Simulation summary

According to HSE06-D3(BJ) on r2SCAN+rVV10 geometries, an antiparallel bilayer of SnSe2 midway between AbC AcB and AbC BaC stacking (under a vertical pressure of 1 GPa, sites lettered from the bottom, anions in capitals) (remark: not checked against measurements; sensitive to the layer spacing, which this method didn't relax) has a ΔE (ΔH) relative to AbC AcB stacking of 43.54 meV per unit cell.
According to r2SCAN+rVV10, an antiparallel bilayer of ZrSe2 with its upper layer shifted 5/12 of the cell's long diagonal from AbC CbA stacking (under a vertical pressure of 8 GPa, sites lettered from the bottom, anions in capitals, AbC AcB is at 1/3) (remark: not checked against measurements) has a ΔE (ΔH) relative to AbC AcB stacking of 33.32 meV per unit cell, a spacing of the atomic planes bounding the van der Waals gap of 2.631 Å and an electrostatic potential step Δφ across the slab (vacuum above minus below) of 47.6 mV.
At the optB86b-vdW level, the midpoint configuration between AbC AcB and AbC BaC in antiparallel-stacked bilayer PtSe$_{2}$ (out-of-plane pressure of 4 GPa, stacking labeled bottom to top, anions in uppercase) (remark: not checked against measurements; sensitive to the choice of valence shells) shows a ΔE (ΔH) relative to AbC AcB stacking of 67.45 meV per unit cell and a spacing of the atomic planes bounding the van der Waals gap of 2.585 Å.
At the r2SCAN+rVV10 level, an antiparallel bilayer of HfSe2 with its upper layer shifted 5/12 of the cell's long diagonal from AbC CbA stacking (under a vertical pressure of 8 GPa, sites lettered from the bottom, anions in capitals, AbC AcB is at 1/3) (remark: not checked against measurements) shows a ΔE (ΔH) relative to AbC AcB stacking of 33.23 meV per unit cell, a spacing of the atomic planes bounding the van der Waals gap of 2.670 Å and an electrostatic potential step Δφ across the slab (vacuum above minus below) of 58.7 mV.